## fluorinated (110) face of rutile-phase SnO₂ carrying 9.3 fluorine atoms per square nanometer, reaction Sn(CH3)* + F* + Al(CH3)3(g) → Sn(CH3)2* + AlF(CH3)2(g) at a top Sn atom (originally bonded to 5 O and 1 F), 1.29 nm² cell
r2SCAN+rVV10 results
remark: not checked against measurements; a state may be metastable; sensitive to the slab's thickness
ΔE of ligand uptake: 1.37 eV

## free-standing (001) slab of polar orthorhombic (Pca21) Hf₀.₅Zr₀.₅O₂ with 4 cation layers, polar axis c, Hf and Zr in alternate planes, with 2 × (O replaced by 2 F) on each face per 26 Å² cell, faces named by its polarization as cut
r2SCAN+rVV10 results
remark: not checked against measurements; the film left that phase as it relaxed, and what it became depends on the search
mean QTAIM charge of the cations in cation plane 1 from the surface at the positive end of the polarization: 2.77 e
mean QTAIM charge of the cations in cation plane 2 from the surface at the positive end of the polarization: 2.66 e
mean QTAIM charge of the cations in cation plane 3 from the surface at the positive end of the polarization: 2.66 e
mean QTAIM charge of the cations in cation plane 4 from the surface at the positive end of the polarization: 2.77 e

## gas-phase reaction SiCl2(CH3)2 → SiCl(CH2)(CH3) + HCl
ωB97M(2)//PBE0-D3(BJ) results
remark: not checked against measurements
molar enthalpy of reaction at 298 K: 332.3 kJ/mol

## the gas-phase ion-pair formation e⁻ + Hf(NMe2)(OMe) → Hf(NMe2)⁺ + OCH3⁻ + e⁻
PBE0-D3(BJ)//ωB97X-D3(BJ) results
remark: not checked against measurements
minimum energy thermochemically required for the reaction at 0 K: 9.48 eV

## gas-phase reaction SiH3(NEt2) → SiH(NEt2) + H2
transition-state theory on r2SCAN-D4//PBE0-D3(BJ) results
remark: not checked against measurements
log10(k∞/s⁻¹) at 200 °C: -12.9
log10(k∞/s⁻¹) at 300 °C: -8.3
log10(k∞/s⁻¹) at 400 °C: -5.0

## a-InGaZnO₄ with OH coverage of 6.9 nm⁻², surface Ga atom (bonded to 3 O, and to Cl of the adsorbate; 1.2 Å below the adsorbate-free surface's top heavy atom) beside reacted SiHCl3 (split into Cl2HSi (on O) and Cl (on Ga)), coverage 0.86 per nm²
r2SCAN ΔSCF on r2SCAN+rVV10 geometries results
remark: its lab check passed, but had no case like this; one small patch, and a learned potential made the glass; the surface is metastable, as it has a lower form; its calibration, in a metal, may not carry over; other products may be lower
Ga 2p3/2 BE (vs. E_vac of the adsorbate-free surface, one-point calibration to experiment): 1122.49 eV

## α-In₂Se₃-type Ga₂S₃ monolayer, at +1% biaxial strain, in a form that is polar, but stacked as AbBaC, on the polar form's lattice
PBEsol results
remark: not checked against measurements
total-energy difference E − E(polar): 5.77 meV per 5-atom cell

## gas-phase dissociation Mg(iPr)Cl → Mg(iPr) + Cl
PBE0-D3(BJ)//ωB97X-D3(BJ) results
remark: not checked against measurements
D_0: 4.68 eV

## bare Ru(0001) surface, dicobalt hexacarbonyl tert-butylacetylene adsorbed, 1.01 nm² cell, gas at 10 Pa
transition-state theory on r2SCAN+rVV10 results
remark: the adsorbed molecule has a nearly broken bond
log₁₀ of the equilibrium fractional surface coverage of the undissociated molecule at 250 °C, reactions excluded: 0.0

## GaN (wurtzite), Ca content 8.33% and Ta content 4.17% of cation sites, stress-free, one quasi-random Ga42Ca4Ta2N48 cell, single domain
r2SCAN results
remark: not checked against measurements
stiffness coefficient C11: 305 GPa
stiffness coefficient C12: 126 GPa
stiffness coefficient C13: 106 GPa
stiffness coefficient C33: 310 GPa
stiffness coefficient C44: 83 GPa

## an N vacancy with added O near the interface of SiO2 on the polar faces of GaN, 1.3 Å into the GaN from interface 1, the Ga face, (0001), of GaN against SiO2
HSE06 results
remark: one site in one model
net spin polarization N↑ − N↓ in charge state +1: 0.00 μ_B
d_min of the O atom (bond to Ga, q = +1): 2 Å
IAO atomic charge of O for the defect in charge state +1: -0.71 e

## atomic Cl adsorbed on Si-terminated C54-TiSi2(111) precovered with 7.3 Cl per nm², 1.36 nm² cell
rev-vdW-DF2 results
remark: this method missed its lab check on clean surfaces; the surface itself rearranges; an adsorbed state may be short-lived; the layer has a lower arrangement that the search missed; may include a further rebuilding of the surface
adsorption energy, with more negative values meaning stronger binding: -3.24 eV
adsorption energy penalty vs. the clean surface (positive = weaker binding): 0.05 eV

## H-terminated Si(100)-(2×1) (one H per dimer atom), band of the symmetric C-H stretch of CH3 bonded to Al (2 modes per cell) at the reacting site after the step Si-H* + AlMe3 → Si-AlMe2* + CH4, 1.2 nm² cell
PBEsol results
remark: the product may have lower forms
intensity-weighted band center in the harmonic approximation: 2934 cm^-1

## SiHI₂_ads → SiI₂_ads + H_ads step on the Ru/Si-terminated surface of CsCl-type RuSi(110)
r2SCAN+rVV10//rev-vdW-DF2 results
remark: not checked against measurements
reaction energy with each species adsorbed separately: 0.62 eV

## aqueous cleavage of the Si-Si bond of SiH3-SiH3 (a cluster model of silicon) by two HF, 3 further explicit waters, etchant at 1 mol/L, its parts already together, direct path with no adduct
ωB97M-V/C-PCM//B3LYP-D4 results
remark: this method missed its lab check
Gibbs free energy barrier at 25 °C (largest rise from the reactants or any preceding minimum): 129.9 kJ/mol
log10 of the pseudo-first-order Eyring rate constant per bond in s⁻¹ at 25 °C and 1 mol/L preassociated etchant: -10.0

## B4 OZn, V_Zn–Cu_Zn center, charge -2, spin 1/2, about Cs symmetry, nucleus: O with 4 Zn at 1.96 to 1.99 Å, 4.87 Å from the atom with the most spin, mean of 2 alike
DD-PBE0 on HSE06 geometries results
¹⁷O isotropic hyperfine coupling constant: -1.21 MHz
uniaxial hyperfine constant b of the oxygen-17 nucleus (A∥ = a + 2b): -0.40 MHz
Voronoi atomic spin population ρ: 0.002 electrons

## hydroxylated monoclinic ZrO2(-111), with 4.5 bridging OH per nm², surface Zr atom (bonded to 6 O, and to F of the adsorbate; 1.7 Å below the adsorbate-free surface's top heavy atom) beside reacted HF (split into F (on Zr) and H (on O)), coverage 0.75 per nm²
HSE06 ΔSCF on r2SCAN+rVV10 geometries results
remark: its lab check passed, but had no case like this; its calibration, in a metal, may not carry over; other products may be lower; less sure for a transition metal in a compound
Zr 3d5/2 BE (vs. E_vac of the adsorbate-free surface, one-point calibration to experiment): 186.30 eV

## gas-phase reaction SnHCl3 → SnHCl2 + Cl
a collision-limit estimate on ωB97M-V//PBE0-D3(BJ) results
remark: not checked against measurements
log10 of the upper limit to the high-pressure-limit rate constant (s⁻¹) at 200 °C: -23.0
log10 of the upper limit to the high-pressure-limit rate constant (s⁻¹) at 300 °C: -16.0
log10 of the upper limit to the high-pressure-limit rate constant (s⁻¹) at 400 °C: -11.0

## gas-phase reaction Sc(Me-amd)3 → Sc(Me-amd)2 + Me-amd, Me-amd: N,N'-dimethylacetamidinato
r2SCAN-D4//PBE0-D3(BJ) results
remark: not checked against measurements
BDE_298: 431.1 kJ/mol

## Ge(100)-(2×1), with one H on each dimer atom, etch step (*Ge)2(*GeH)GeF + HF(g) + H2O(g) → (*Ge)(*GeH)GeF2 + *GeH + H2O(g) (HF breaking the Ge-Ge back bond, with H2O as the proton's relay), 1.28 nm² cell
RPBE//r2SCAN+rVV10 results
remark: not checked against measurements
energy of co-adsorption of both molecules prior to reaction (exothermic negative): -0.24 eV
reaction energy ΔEr (free reactants → free products): 0.41 eV
energy of the adsorbed products relative to the separated reactants: 0.37 eV
desorption energy E_des of the volatile product: 0.04 eV

## the reactant complex of the gas-phase reaction Hf(CH3O)3Cp + HOSiH2OSiH2OH → Hf(OSiH2OSiH2OH)(CH3O)2Cp + CH3OH, singlet; second reactant: a molecular model of a pair of neighbouring silanols; surface modeled: silica
ωB97X-D3(BJ) results
entropy with respect to the infinitely separated reactants (298 K, 1 bar): -225.0 J/(mol K)
r_O–Si (extra reactant–reactant bond): 1.89 Å
Mayer bond index of the additional O–Si bond joining the two reactants: 0.53
Hirshfeld group charge Q of the atoms originating from the first reactant: 0.11 e

## hydroxylated MgO(111), with 13.1 bridging OH per nm², band of the Si-O stretch of O bonded to three Mg and Si (one mode per cell) at the reacting site after the step O-H* + SiMe3(NMe2) → O-SiMe3* + HNMe2, 0.9 nm² cell
PBEsol results
remark: the product may have lower forms
average bond length for the stretching mode: 1.630 Å

## Ruddlesden-Popper Ca3Hf2O7, (001) film at +2% biaxial strain, space group Cmc21, the ideal Ruddlesden-Popper cell's axes a ≤ b
r2SCAN+rVV10 results
remark: not checked against measurements
lattice parameter along the a axis: 4.083 Å
cell length b: 4.083 Å
lattice parameter c: 19.440 Å
Vf.u.: 162.04 Å^3
avg. ∠M–X–M (X = anion linking MX₆ octahedra): 148.6 deg

## the gas-phase reaction ZrCl2(NMe2)2 → ZrCl(NMe2)2 + Cl
ωB97M(2)//PBE0-D3(BJ) results
remark: not checked against measurements
BDE_298: 506.7 kJ/mol

## amorphous SiOₓ with x = 1.75 (modelled as Si40O70), one Ar atom, at one cell's bottleneck, in a ring of 7 Si and 7 O atoms, centred 1.96 Å from the nearest atom of the undisturbed glass, closest contact Ar to O 2.60 Å
r2SCAN on r2SCAN+rVV10 geometries results
remark: not checked against measurements; the glass is a bond-switching model
gas permeation barrier, taken as the maximum insertion energy along the easiest path through the glass with respect to the free gas: 1.39 eV
diffusion energy barrier ΔE_diff (top of the easiest pathway through the glass, with the lowest-energy site as zero): 1.48 eV

## amorphous Al2O3 with 7.2 OH per nm², reaction [C2H3O2]* + MoOCl4 → Cl* + [C2H3O2]MoOCl3* at a full inhibitor layer of acetic acid (bound by AcOH + OH* → C2H3O2* + H2O; 5.4 per nm²), less one molecule per cell,, 1.11 nm² cell, gas at 10 Pa
transition-state theory on optB88-vdW//r2SCAN+rVV10 results
remark: not checked against measurements; one patch of a glass that a learned potential made; the product can fall back, so it assumes a further step that takes 1 s; the reference layer relaxed to a lower form; the slab has a lower form; with estimated vibrations
log10(r_net / s⁻¹) per site at 250 °C, competing reactions neglected: -11.5
log10(r_net / s⁻¹) per site at 400 °C, competing reactions neglected: -11.8
log10(r_net / s⁻¹) per site at 550 °C, competing reactions neglected: -12.0

## HfNiSi (Pnma), r2SCAN structure, axes b < a < c
HSE06 results
remark: its Fermi surface is small, so slight doping could change this greatly
ballistic conductance per unit area across the (111) plane: 0.0557 ×10¹⁵ S/m²

## beta-N₄Si₃, V_N–Ge_Si center, on the N site with 3 Si neighbours at a mean 1.74 Å, net spin 0 μB at charge +1 and 1 μB at charge 0, in a metastable form at charge 0
DD-r2SCAN results
remark: such values missed their lab check
vertical emission energy for radiative electron capture at charge state +1: 2.10 eV
vertical photoionisation energy for electron release from charge state 0: 3.85 eV
vertical transition energy for radiative hole capture, initial charge state 0: 3.10 eV
vertical photoionisation energy for hole release from charge state +1: 4.85 eV

## MoO(NH₂)Cl₂* rearrangement to MoO(HCl)(NH)Cl* over Mo/N-terminated β-Mo₂N(001)
rev-vdW-DF2 results
remark: this method missed its lab check
reaction barrier measured from the adsorbed reactant: 2.80 eV

## bare AlN(10-10), surface Al atom (bonded to 3 N, and to Br of the adsorbate; 0.1 Å above the adsorbate-free surface's top heavy atom) beside reacted HBr (split into Br (on Al) and H (on N)), coverage 1.08 per nm²
r2SCAN ΔSCF on r2SCAN+rVV10 geometries results
remark: its lab check passed, but had no case like this; other products may be lower
Al 2p3/2 binding energy shift relative to the substrate peak: 0.79 eV
Al 2p3/2 initial-state shift vs. the substrate line: 0.65 eV
relaxation contribution to the Al 2p3/2 chemical shift with respect to the substrate peak: 0.14 eV

## host In-O bond close to the interface of an amorphous Al₂O₃ film on amorphous InGaZn₄O₇, 2.0 Å into the amorphous InGaZn4O7 from interface 2, total charge 0, reaction: In-O + H2 → In-H + H-O
r2SCAN results
remark: one path at one site in one model; not checked against measurements
forward energy barrier: 0.78 eV
reverse reaction barrier: 0.49 eV
reaction energy: 0.29 eV

## the gas-phase dissociative electron attachment e⁻ + GaF2Br → GaFBr⁻ + F
B2GP-PLYP-D3(BJ)//ωB97X-D3(BJ) results
remark: not checked against measurements
minimum energy thermochemically required for the reaction at 0 K: 2.14 eV